{"compound": "C2H10Co2F4N2O6P2", "space_group": "C2/c", "method": "r2SCAN+rVV10", "mean Bader charge (N) [e]": -1.18, "mean Bader charge (H) [e]": 0.34, "mean Bader charge (Co) [e]": 1.48, "mean Bader charge (C) [e]": 0.32, "mean Bader charge (P) [e]": 3.88, "mean Bader charge (O) [e]": -1.53}
{"compound": "Sc₁₀Sb₃As₃", "space_group": "No. 189", "method": "r2SCAN", "formation energy [eV per atom]": -1.06}